| crystal | symmetry | method | highest linear electro-optical (Pockels) coefficient [pm/V] | maximum electro-optic figure of merit n³r [pm/V] | maximum electro-optic figure of merit n³r/ε (ε along the field) [pm/V] |
|---|---|---|---|---|---|
| ZnMo2O7 | P21, No. 4 | r2SCAN | 4.39 | 27.3 | 3.08 |
| GeS | Imm2 | r2SCAN and r2SCAN+rVV10 | 10.7 | 186 | 13.6 |
| YGaS3 | Ama2, No. 40 | r2SCAN and r2SCAN+rVV10 | 3.48 | 44.1 | 4.10 |
| PKU-5 (Al4B6O15) | - | r2SCAN | 1.08 | 4.38 | 0.82 |